{"formula": "tetragonal Ag₅FCl₄", "sg": "I4/mmm, no. 139", "xc": "GGA-PBEsol", "volume [Å³ per atom]": 20}